Simulation summary

## thermal ALD of RuAl on Al-terminated RuAl(100) using Ru(acac)3 followed by AlH(CH3)2, doses: 10 Pa for 2 s then 100 Pa for 10 s, with 5 s purges, acac: acetylacetonate
a mean-field microkinetic model on rev-vdW-DF2 (worse than guessing on published processes) results
remark: this model missed its lab check; the model has no sink for the precursor's carbon, so any that stays limits growth; saturation is unsure, as dense layers rebuild the surface; self-limited growth, with solid Al2O3 favoured; not yet steady
net Al GPC at 200 °C: 0.29 atoms/nm²
net Ru GPC at 200 °C: 0.20 atoms/nm²

## metal-to-metal interface of fcc Ir(111) with an interfacial F dose of 6.9 × 10¹⁴ at/cm², layers listed bottom to top, parallel close-packed rows, the two electrodes aligned
r²SCAN results
remark: this method missed its lab check; an idealized interface; a lower structure may exist
work of separation at the weakest cut: 2.55 J/m²

## monoclinic gallia, substitutional Co impurity at the Ga site (Co_Ga), ground-state configuration in each charge state
HSE results
remark: the spin is unsure; the supercell may bias an open shell's anisotropy; a doubtful electronic state; not checked against measurements
CTL (+1/0) referenced to the valence band edge, cell volume changed hydrostatically by -1.5%: 0.961 eV
CTL (+1/0) referenced to the valence band edge, cell volume changed hydrostatically by +1.5%: 0.924 eV
CTL (+1/0) referenced to the valence band edge, -2% in-plane biaxial strain on (001): 0.984 eV
CTL (+1/0) referenced to the valence band edge, +2% in-plane biaxial strain on (001): 0.804 eV
(+1/0) charge transition level above the VBM at -1% strain under uniaxial stress along [100]: 0.964 eV
(+1/0) charge transition level above the VBM at +1% strain under uniaxial stress along [100]: 0.921 eV

## gas-phase reaction Ta(NEt)(NEt2)3 → Ta(NEt)(NEt2)2 + NEt2
a collision-limit estimate on r2SCAN-D4//PBE0-D3(BJ) results
remark: not checked against measurements
log10 of an upper bound on the high-pressure rate constant in s⁻¹ at 200 °C: -17.9
log10 of an upper bound on the high-pressure rate constant in s⁻¹ at 300 °C: -11.1
log10 of an upper bound on the high-pressure rate constant in s⁻¹ at 400 °C: -6.4

## free-standing (110) slab of monoclinic (P21/c) HfO2 with 8 cation layers, double-sided HF adsorption, 1 per side per 38 Å² cell
r2SCAN+rVV10 results
remark: not checked against measurements
diagonal component of the surface stress tensor along the 5.25 Å cell edge (tension positive): -1.33 N/m
surface stress τ transverse to the 5.25 Å unit-cell edge (τ > 0 tensile): 0.70 N/m
absolute in-plane shear surface stress parallel to the 5.25 Å cell edge: 0.07 N/m

## silicon (111) surface with one Si–H bond per top-layer atom, reaction Si-H* + BCl3 → Si-BCl2* + HCl (ligand exchange on a hydrogen-ended surface), periodic cell with a 1.15 nm² cross section
rev-vdW-DF2//r2SCAN+rVV10 results
remark: not checked against measurements
intrinsic activation energy (adsorbed state to transition state): 1.46 eV
ΔE‡ relative to separated reactants: 1.19 eV
reverse activation energy relative to the adsorbed products: 0.80 eV
overall ΔE‡ including the desorption step (greatest rise from any state to any that follows it): 1.46 eV

## F_O in low-density a-InGaZnO4 (4.75 g/cm³), fourfold oxygen site, bonds of 1.84 and 2.02 Å to Ga, 2.25 Å to In and 2.35 Å to Zn before defect formation
r²SCAN results
remark: a learned potential made the glass; not checked against measurements; one site in one model; in a larger cell the conduction band may take its electrons; includes a lasting rearrangement of the glass
charge-state transition level (1+/1−) under the CBM: -0.63 eV

## gas-phase ion-pair formation e⁻ + GeCp(OH) → Ge(OH)⁺ + Cp⁻ + e⁻
r2SCAN-D4//ωB97X-D3(BJ) results
remark: not checked against measurements
thermodynamic threshold energy at 0 K: 8.04 eV